Q: What does BEEF-vdW give for Zr3CoRh2Cu3Si6 [F222] (remark: doubtful: it includes the strain energy of another functional's geometry)?
A: The E_mix (ref. ZrRhCuSi2 and ZrCoCuSi2, both I-4m2) is 2.687 meV per atom.